{"formula": "C3Si3N8", "sg": "#6", "xc": "PBEsol", "density [g/cm³]": 3.326, "mean distance to the nearest neighbour [Å]": 1.546, "lattice constant a [Å]": 6.940, "lattice constant b [Å]": 2.705, "lattice constant c [Å]": 7.015, "β of the conventional cell [°]": 118.2}